Simulation summary

Ti₂Si₃C₅ [P3m1] was studied in WC (remark: doubtful), where its electron effective mass equals 0.92 electron masses.

Within GLLB-SC, ZrGeO4 [P-4m2] (at 12 GPa) is found to have an electron effective mass of 0.34 electron masses.

Within PBE, ScGaN₂ [P3m1] (constrained to the ScAlN₂ lattice) is found to have an electron effective mass of 0.22 electron masses.

TiO₂ (titania) [P3₁21] was studied in PBE+U, where its electron effective mass equals 1.43 electron masses. Experiment gives TiO2 (anatase, I41/amd) an electron mass of 1 m_e (approximate).

GaBiO₄ [P3₁21] (ε_biax = -1.5% in the (0001) plane) was studied in r²SCAN, where its electron effective mass equals 0.41 electron masses.

InGa2AlAs4 [Cm] was studied in PBE, where its electron effective mass equals 0.05 electron masses.

Ga₃Al₅As₈ [P3m1] (ε_biax = -2.4% in the (112̄0) plane) was studied in r²SCAN, where its electron effective mass equals 0.15 electron masses.

Within PBEsol, NaLaTiO₄ [I4mm] (remark: doubtful) is found to have an electron effective mass of 0.69 electron masses.

GaB₃P₄ [P4̄3m] was studied in rSCAN, where its electron effective mass equals 0.26 electron masses.

Within PBEsol, PbTiO2Te [P4mm] is found to have an electron effective mass of 0.57 electron masses.

Sn₅ZnO₆ [Pmm2] (-2% uniaxial strain parallel to [010]) was studied in GLLB-SC, where its electron effective mass equals 0.43 electron masses.

ScNbO₄ (scandium orthoniobate) [P4̄m2] was studied in r2SCAN+D3(BJ)-ATM (remark: doubtful), where its electron effective mass equals 0.68 electron masses.

MgZn₃O₄ [P3m1] (+1.6% uniaxial strain parallel to [11̄00]) was studied in WC, where its electron effective mass equals 0.21 electron masses.

GaBO2S [Ima2] (+1.2% shear strain between [010] and [001]) was studied in AM05, where its electron effective mass equals 0.36 electron masses.

Within PBE, Cu₃TeS₃Cl [R3m] (ε_biax = -0.5% in the (112̄0) plane) is found to have an electron effective mass of 0.37 electron masses.

A two-dimensional structure of Bi₄Te₃Se₃ was studied in WC, where its electron effective mass equals 0.09 electron masses.

Within PBEsol, Ba₂TiSnO₆ [P4/mmm] is found to have an electron effective mass of 0.39 electron masses.

cubic perovskite barium titanium oxide (+1% uniaxial strain parallel to [110]) was studied in PBEsol, where its electron effective mass equals 0.58 electron masses. Measurements on BaTiO3 (P4mm) find an electron mass of 6.5 m_e (n-type).

Within PBEsol, Zr₄TiO₁₀ [R3̄m] is found to have an electron effective mass of 2.65 electron masses.

Within PBE, Ge₃SiO₈ [C2] (ε_biax = +1.6% in the (010) plane) is found to have an electron effective mass of 0.53 electron masses.

Cs₃LuBr₆ [Fm3̄m] was studied in r²SCAN, where its electron effective mass equals 0.39 electron masses.

InGaY2N4 [P-42m] was studied in PBEsol, where its electron effective mass equals 0.21 electron masses.

HfZr₂TiO₈ [C222] (ε_biax = +1% in the (001) plane) was studied in LAK, where its electron effective mass equals 1.03 electron masses.

Mg₂SnGeO₆ [R3] was studied in PBE, where its electron effective mass equals 0.30 electron masses.

K₅CuSe₃ [P6̄2m] was studied in PBEsol, where its electron effective mass equals 0.24 electron masses.

K₅PS₄Cl₂ [Amm2] (constrained to the Ag₅PS₄Cl₂ lattice) was studied in revPBE, where its electron effective mass equals 1.10 electron masses.

Within PBEsol, Sr₂Ca₂As₂O [Cmm2] (ε_biax = -2% in the (100) plane) is found to have an electron effective mass of 0.25 electron masses.

CsPbI₃ (caesium lead iodide) [Pm3̄m] (at 2 GPa) was studied in PBE, where its electron effective mass equals 0.14 electron masses.

Within SCAN, SnGeSi₂O₈ [Pmmm] is found to have an electron effective mass of 0.31 electron masses.

Within r²SCAN, a sheet of SnSSe (-2.4% uniaxial strain along a shortest lattice vector) is found to have an electron effective mass of 0.34 electron masses.

Within r²SCAN, Ag₂KInF₆ [Fm3̄m] is found to have an electron effective mass of 0.55 electron masses.

FePdAs₂Se₂ [P2₁] (at 2.5 GPa) was studied in PBEsol (remark: doubtful), where its electron effective mass equals 1.02 electron masses.